{"formula": "Ru2CoCuAl2", "sg": "P4/mmm", "xc": "DFT (PBEsol)", "bulk modulus [GPa]": 217}
{"formula": "V6RhCu", "sg": "Pm-3", "case": "Pt at the Rh position, 1 in every 4 substituted", "xc": "BEEF-vdW", "remark": "doubtful: it includes the strain energy of another functional's geometry", "substitution energy [eV]": -0.37}
{"formula": "A15 Ta3Au", "sg": "Pm-3n", "case": "V substituting for Ta, 1 in 24", "xc": "DFT (r2SCAN)", "density of states within about 0.4 eV of the Fermi level [states/eV per atom]": 1.015, "spin polarisation near the Fermi level [%]": 5.58, "net spin moment of the cell [μB]": 5.329, "largest spin moment on one atom [μB]": 1.484}
{"formula": "SrPbSe2(110)", "sg": "P4/mmm", "case": "slab thickness = 9.2 Å", "xc": "HISS+SOC", "calculated band gap [eV]": 0.67}
{"formula": "Ta4AlGe", "sg": "I422", "case": "neutral Ta vacancy, 24-atom cell, from the pure elements", "xc": "hybrid DFT (HSE06)", "remark": "doubtful: it includes the strain energy of another functional's geometry", "formation energy [eV]": 3.02}
{"formula": "Rb3Ag3As2", "sg": "R-3m", "xc": "WC", "volume [Å³/atom]": 29.0}
{"formula": "Cu3AgCd2Si2S4Te4", "sg": "C2", "xc": "DFT (PBEsol)", "remark": "doubtful: the gap is so narrow that the bands may be inverted", "mean electron effective mass [m_e]": 0.13}
{"formula": "CaYSe2F(100)", "sg": "P4/nmm", "case": "slab thickness = 4.0 Å", "xc": "BEEF-vdW", "electron affinity [eV]": 3.71}
{"formula": "Cd5ZnS2Te4", "sg": "P3m1", "case": "neutral interstitial Cd, 48-atom supercell, referenced to the pure elements", "xc": "DFT (PBEsol)", "formation energy [eV]": 1.67}
{"formula": "TiRu5Si4(101)", "sg": "P4/mmm", "case": "slab thickness = 8.6 Å", "xc": "hybrid DFT (HSE06)", "work function [eV]": 4.13}
{"formula": "CaMgS2", "sg": "Cmcm", "case": "(001) surface, 10.9 Å film", "xc": "rev-vdW-DF2", "ionization energy [eV]": 5.43}
{"formula": "Mg3Zn3S5Se", "sg": "P1", "xc": "DFT (PBEsol)", "mean electron effective mass [m_e]": 0.20}